formula  space group  case  theory  result
cubic Ti₃Sn  Pm-3n  -  r2SCAN meta-GGA  paramagnetic Curie temperature θp 385 K
VNi4Ir  C2/m  -  r2SCAN+SOC  MAE/V 2.63 MJ/m³; anisotropy energy E_ani 0.28 meV per magnetic atom
orthorhombic Li₂Au  Pnma  197Au Mössbauer spectroscopy  r2SCAN meta-GGA  Au Mössbauer ΔEQ 1.25 mm/s; principal EFG component Vzz at the Au site 10.2 ×10²¹ V/m²; EFG asymmetry (Au) 0.99
Cr3Rh4Ga  I4/mmm  -  r2SCAN+SOC  orbital contribution to the Ga magnetic moment with spins oriented along the c axis -0.003 μ_B; orbital moment μL of Ga for spins parallel to the a axis -0.001 μ_B